Crystal	System	Functional	Remark	VBM depth below vacuum [eV]
MnTiCl6	sheet, -1.2% biaxial strain in its plane	DFT-PBEsol	-	6.13
PbS	sheet	WC	-	4.41
ordered Sc2S1.5Se1.5	nanosheet	DFT-PBE	-	6.49
molybdenum(VI) sulfide	nanosheet	DFT-PBE	-	6.55
antimony oxysulfide	nanosheet, +4.8% uniaxial strain in its plane, at right angles to a shortest lattice vector, other dimensions held	DFT (r2SCAN)	-	5.64
As4Se3S3	sheet, +2% uniaxial strain along a shortest lattice vector	hybrid DFT (HSE06)	doubtful	6.28
HfTiS4	sheet, +1% biaxial strain in its plane	hybrid DFT (HSE06)	-	6.72
Si3C5	nanosheet, +0.8% biaxial strain in its plane	DFT-PBEsol	doubtful	4.88
WSSe	nanosheet, +1% uniaxial strain along a shortest lattice vector	vdW-DF-C09	-	5.54
CdZnP2S6	nanosheet	DFT-PBE	-	6.21
Hf2TiS3Se3	sheet, +3% biaxial strain in its plane	DFT-PBE	doubtful	5.91
ordered InSe0.75S0.25	nanosheet	WC	doubtful	5.98